Q: What does TASK give for ordered Cd$_{0.5}$Hg$_{0.5}$Te (100) [Pnma] (11.6 Å thin film)?
A: The electron affinity (EA) is 3.78 eV.

Q: What does r2SCAN give for manganese on the scandium site (site 1 of 3) in Sc$_{5}$IrZn$_{4}$ [P4/mmm] (1-in-20 replacement)?
A: The spin polarization P close to the Fermi level is -3.74 % and the maximum spin magnetic moment on a single atom is 4.143 Bohr magnetons.

Task: estimate the HSE06 result for bismuth on the tellurium site (site 2 of 2) in ordered BaSe$_{0.25}$Te$_{0.75}$ [Pmmm] (1-in-12 replacement).
Answer: calculated widest gap in the density of states around E$_{F}$ 0.961 eV, net magnetic moment of the simulation cell (spin only) 1 Bohr magnetons and maximum spin magnetic moment on a single atom 0.345 Bohr magnetons

Q: What does MACE-MPA-0 (machine-learned potential) give for La4AgAl [P4/mmm]?
A: The G$_{VRH}$ is 12.28 GPa, the Young's modulus E in the Hill approximation is 32.99 GPa, the second-order elastic constant C$_{11}$ is 46.86 GPa, the second-order elastic constant C$_{12}$ is 31.15 GPa, the second-order elastic constant C$_{13}$ is 30.66 GPa and the second-order elastic constant C$_{33}$ is 38.73 GPa.

Q: What does rev-vdW-DF2 give for Pt2SSe3 [P3m1]?
A: The density of states within about 0.4 eV of the Fermi energy is 0.278 states/eV per atom.

Task: estimate the PET-OMAD-S (machine-learned potential) result for a neutral Zn vacancy (4-fold site) in Zr2Zn3 [P4/mbm] (30-atom cell, Zr-rich).
Answer: defect formation energy 1.95 eV

Q: What does PBEsol+SOC give for a neutral boron-on-nitrogen antisite (next to 1 B) in GaAl$_{6}$BN$_{8}$ [F$\bar{4}$3m] (32-site supercell)?
A: The net magnetic moment of the simulation cell (spin only) is 1.999 Bohr magnetons, the maximum spin magnetic moment on a single atom is 0.571 Bohr magnetons and the maximum absolute local orbital moment is 0.000 Bohr magnetons.

Q: What does r2SCAN give for indium on the zinc site (site 2 of 2) in BeZn$_{4}$S$_{5}$ [I$\bar{4}$m2] (1-in-20 replacement)?
A: The net magnetic moment of the simulation cell (spin only) is 1 Bohr magnetons and the maximum spin magnetic moment on a single atom is 0.247 Bohr magnetons.

Task: estimate the r2SCAN+D3(BJ)-ATM result for gold on the silver site in AgCu$_{5}$Zn$_{4}$ [P4/mmm] (1-in-4 replacement) (remark: doubtful).
Answer: density of states within about 0.4 eV of the Fermi energy 0.224 states/eV per atom

Task: estimate the HISS result for Sc$_{2}$Cu$_{2}$Sn (110) [Cmmm] (3.9 Å thin film) (remark: doubtful).
Answer: density of states within about 0.2 eV of the Fermi energy 0.698 states/eV per atom

Task: estimate the LDA result for Bi$_{3}$InS$_{6}$ [P2$_{1}$/m].
Answer: calculated electronic band gap 0.63 eV

Task: estimate the r2SCAN result for neutral hydrogen at an interstitial site in Fr$_{2}$CdSe$_{2}$ [Ibam] (30-site supercell).
Answer: net magnetic moment of the simulation cell (spin only) 1 Bohr magnetons

Task: estimate the LAK result for CuGaSn$_{2}$O$_{6}$ [R3] (remark: doubtful: it includes the strain energy of another functional's geometry).
Answer: ΔH$_{f}$ -1.71 eV/atom

Task: estimate the HSE06 result for NbW$_{5}$Mo$_{4}$ [P4/mmm] (remark: doubtful).
Answer: density of states within about 0.2 eV of the Fermi energy 0.421 states/eV per atom

Task: estimate the SG4 result for a neutral scandium interstitial in Sc$_{3}$RuGa$_{3}$Ge$_{2}$ [P31m] (54-atom cell, μ$_{i}$ = μ$_{i}$(pure element)) (remark: doubtful: it includes the strain energy of another functional's geometry).
Answer: defect formation energy 2.36 eV

Q: What does optB86b-vdW give for IrSnSe4 [C2/m] (remark: doubtful: it includes the strain energy of another functional's geometry)?
A: The ΔH$_{f}$ is -0.31 eV/atom.

Task: estimate the r2SCAN+SOC result for La$_{5}$SiTe$_{4}$ [I4/m].
Answer: density of states within about 0.2 eV of the Fermi energy 0.556 states/eV per atom

Task: estimate the optPBE-vdW result for a neutral missing cadmium atom (site 1 of 2) in Cd$_{2}$Zn$_{5}$S$_{7}$ [R3m] (42-site supercell) (remark: doubtful: the moment doesn't fit the electron count, so bands are partly filled on this k-mesh).
Answer: net magnetic moment of the simulation cell (spin only) 0.743 Bohr magnetons and maximum spin magnetic moment on a single atom 0.082 Bohr magnetons

Q: What does MS-PBEl give for Sr$_{2}$Cu$_{2}$ZnO$_{2}$S$_{2}$ (100) [I4/mmm] (4.0 Å thin film) (remark: doubtful: it includes the strain energy of another functional's geometry)?
A: The E$_{surf}$ is 0.64 J/m2.

Task: estimate the r2SCAN result for Ta$_{3}$Mo$_{2}$Rh [P4/mmm].
Answer: density of states within about 0.4 eV of the Fermi energy 0.605 states/eV per atom

Q: What does r2SCAN+rVV10 give for Zr substituting for Ta (next to 12 Co and 4 Ta) in TiTa3Co8 [P-4m2] (1 in 6)?
A: The density of states within about 0.4 eV of the Fermi energy is 1.087 states/eV per atom, the spin polarization P close to the Fermi level is -0.24 %, the net magnetic moment of the simulation cell (spin only) is 21.07 Bohr magnetons and the maximum spin magnetic moment on a single atom is 1.480 Bohr magnetons.

Q: What does r2SCAN give for silicon on the aluminum site (site 1 of 2) in In$_{5}$Al$_{2}$P$_{7}$ [P1] (1-in-4 replacement)?
A: The length of lattice vector a is 4.116 angstrom, the unit cell dimension b is 7.051 angstrom, the c-axis lattice parameter is 12.18 angstrom, the average distance from the dopant site to its 4 nearest neighbors is 2.312 angstrom and the volume change per atom is -0.334 %.

Task: estimate the PBEsol result for a neutral silicon-on-iridium antisite in IrNiGe$_{2}$Si$_{2}$ [R$\bar{3}$m] (24-atom cell, μ$_{i}$ = μ$_{i}$(pure element)).
Answer: defect formation energy 1.69 eV

Q: What does HSE03 give for CoPd$_{5}$ [Cmmm]?
A: The calculated electronic band gap is 0.00 eV.

Task: estimate the HSE06 result for Ge substituting for C in Sc2C3N6 [R-3c] (1 in 12).
Answer: energy of substitution 2.89 eV

Task: estimate the r2SCAN+SOC result for zinc on the indium site in Ti$_{2}$NbIn [Fm$\bar{3}$m] (1-in-8 replacement).
Answer: energy of substitution 0.49 eV

Q: What does PBEsol give for ScGaAl8N10 [C2/m]?
A: The hole effective mass (harmonic mean over directions) is 0.576 m₀ and the energy of mixing ΔE$_{mix}$ (reference states: GaAl$_{4}$N$_{5}$ and ScAl$_{4}$N$_{5}$, both in space group Immm) is -6.536 meV per atom.

Task: estimate the rVV10 result for niobium on the molybdenum site in Mo$_{2}$C [P$\bar{3}$1m] (1-in-18 replacement).
Answer: density of states within about 0.4 eV of the Fermi energy 0.623 states/eV per atom

Q: What does r2SCAN give for LaPtGa$_{3}$ [I4mm]?
A: The volume per atom is 20.1 Å³ per atom.

Q: What does HSE06 give for a neutral platinum-on-magnesium antisite in MgTiPt$_{6}$ [P4/mmm] (32-site supercell)?
A: The density of states within about 0.4 eV of the Fermi energy is 0.583 states/eV per atom.

Q: What does r2SCAN give for hafnium on the titanium site in Ti$_{2}$WGe$_{2}$ [P4/mbm] (1-in-12 replacement)?
A: The density of states within about 0.4 eV of the Fermi energy is 0.401 states/eV per atom.

Q: What does PBEsol give for PbSnS$_{2}$ (010) [Pmmn] (11.7 Å thin film)?
A: The calculated electronic band gap is 0.90 eV.
When bulk PbSnS2 (Pnma) is measured, the optical gap is 1.05 eV.